Simulation summary

La$_2$Pd$_2$Tl [P4/mbm] (P = 4.5 GPa) was studied in DFT-PBEsol, where its atomic volume equals 22.9 Å³ per atom.
Within DFT-PBEsol, RbKAg$_2$Cl$_6$ [P$\bar{1}$] (P = 8 GPa) is found to have an atomic volume of 21.1 Å³ per atom.
Tl$_3$SeO$_3$F$_3$ [R3m] was studied in SevenNet-0 (machine-learned potential) (remark: without LO-TO splitting), where its highest-frequency Γ mode without LO–TO splitting equals 717 cm⁻¹.
1T-PtS$_2$ [P$\bar{3}$m1] (applied [11$\bar{2}$0]–[0001] shear of +6.75%) was studied in optB88-vdW (remark: doubtful), where its direction-averaged hole mass m$_h$ (harmonic mean) equals 0.459 m₀.
Within HSE06+D3, C$_6$H$_{10}$Cl$_4$N$_4$Ni [P$\bar{1}$] is found to have an atomic volume of 12.4 Å³ per atom.
Within HSE06+D3(BJ), C$_7$H$_5$Br$_2$NO$_2$ [P$\bar{1}$] (-1% uniaxial deformation along [010]) is found to have a computed band gap of 3.67 eV.
Ti$_3$Co$_2$Ni [C2/c] (-1.5% uniaxial deformation along [001]) was studied in DFT-PBEsol, where its atomic volume equals 12.9 Å³ per atom.
Within BEEF-vdW, MoNiAg2Al6 [Amm2] (remark: doubtful: it includes the strain energy of another functional's geometry) is found to have an enthalpy of formation of -0.08 eV/atom.
WAs$_2$ [I4/mcm] was studied in SevenNet-l3i5 (machine-learned potential), where its atomic volume equals 17.0 Å³ per atom.
Cs$_2$SiAsP [Ima2] was studied in DFT-r2SCAN, where its direction-averaged hole mass m$_h$ (harmonic mean) equals 0.772 m₀.
CoAsS [P2/m] was studied in DFT-r2SCAN, where its shortest Co–X distance (X any atom) equals 2.213 Å.
Within DFT-r2SCAN, Cs$_2$NbI$_6$ [Fm$\bar{3}$m] (+1.2% (110) biaxial strain) is found to have an E(ε) − E(0) of 0.779 meV/atom and a half-trace of the in-plane stress tensor (compression negative) of 0.245 GPa.
HgMnTe$_2$ [P3m1] was studied in DFT-HSE06 (remark: not the ground state; doubtful), where its computed band gap equals 0.72 eV.
Within DFT-r2SCAN, Pb$_2$ScBiSn$_2$O$_9$ [Cmmm] is found to have a strong-absorption onset (α = 10 μm⁻¹) of 3.227 eV, a 589 nm reflectivity of 20.86 %, a real part of the complex refractive index at 589 nm of 2.682, a k at 589 nm of 0.000, a real part of the complex refractive index at 193 nm of 2.175 and a k at 193 nm of 1.647.
Sb$_5$Ga$_3$N$_4$As$_4$ [R3m] was studied in DFT (LDA) (remark: doubtful: it includes the strain energy of another functional's geometry), where its enthalpy of formation equals 0.19 eV/atom.
Within DFT-PBEsol, Sn$_2$Si$_2$CGe$_3$ [Cmm2] is found to have an enthalpy of formation of 0.32 eV/atom.
Within DFT-r2SCAN, ScAg$_2$SbS$_4$ [P2/m] is found to have a mean distance d$_{avg}$ of the 6 nearest atoms from the Sb site of 2.726 Å.
Within DFT-PBEsol, YSc$_3$In$_2$N$_6$ [Amm2] ((001) in-plane biaxial strain of -3.6%, no out-of-plane cell relaxation) (remark: doubtful: two programs disagree under PBEsol) is found to have a direction-averaged hole mass m$_h$ (harmonic mean) of 0.482 m₀.
C$_6$H$_5$IN$_2$ [P$\bar{1}$] was studied in PET-MAD-S 1.6+D3(BJ) (machine-learned potential) (remark: without LO-TO splitting), where its highest-frequency Γ mode without LO–TO splitting equals 3210 cm⁻¹.
sulvanite NbCu$_3$Te$_4$ was studied in DFT-r2SCAN, where its computed minimum vertical band gap equals 1.573 eV.
Within DFT-PBEsol, Ca2WInO6 [Fm-3m] (at 6 GPa) (remark: doubtful: the average over energy may be far from the value at the Fermi level itself, and can even change the other way) is found to have a density of states within about 0.2 eV of the Fermi energy of 0.695 states/eV per atom.
Al2GaP3 [Immm] was studied in DFT-HSE06 (remark: doubtful: it includes the strain energy of another functional's geometry), where its enthalpy of formation equals -0.23 eV/atom.
Within r2SCAN+rVV10, Co$_3$Al$_4$ [I4/mmm] is found to have an atomic volume of 12.5 Å³ per atom.
As$_2$S$_2$Se [R3m] (-1% (0001) biaxial strain) was studied in r2SCAN+D3(BJ), where its atomic volume equals 20.8 Å³ per atom.
Within r2SCAN+rVV10, PtWTe$_4$ [R$\bar{3}$m] is found to have an atomic volume of 27.2 Å³ per atom.
Within optB86b-vdW, SnTiF6 [Fm-3m] (remark: doubtful) is found to have a CBM effective mass of 4.87 m₀.
MgPt2Ga [Fm-3m] was studied in DFT (LDA), where its atomic volume equals 14.5 Å³ per atom.
In3AsSb2 [P-3m1] (-1.6% uniaxial strain along [0001]) was studied in DFT-PBEsol, where its density of states within about 0.4 eV of the Fermi energy equals 0.530 states/eV per atom.
Within LAK, AsSnPS$_6$ [R3] is found to have a CBM effective mass of 0.34 m₀.
Within DFT-PBEsol, Zr$_7$TaSi$_8$ [Cm] is found to have a density of states within about 0.4 eV of the Fermi energy of 0.341 states/eV per atom.
C2H8CdI2N4S2 [P21/c] was studied in DFT-PBEsol (remark: doubtful: it includes the strain energy of another functional's geometry), where its enthalpy of formation equals -0.39 eV/atom.
Within DFT-HSE06, a nanosheet of Al$_2$Si$_2$P$_3$Br$_3$ is found to have a computed band gap of 3.30 eV.